Calculated properties

formula & symmetry & theory & E_form [eV per atom] \\
\hline
tetragonal Ba2OTe & #129 & HSE06 hybrid DFT & -2.14 \\
NaMnSi2O6 clinopyroxene & - & r2SCAN+U & -2.73 \\
monoclinic YSb15Br48 & #8 & HSE06+D3 & -0.70 \\
tetragonal WBe12 & #139 & r2SCAN meta-GGA & -0.10 \\